Crystal; Symmetry; Method; Calculated E_g (direct) [eV]; Calculated band-gap energy (incl. SOC) [eV]
SrLaS2F; P4/nmm; HSE; 1.13; 1.09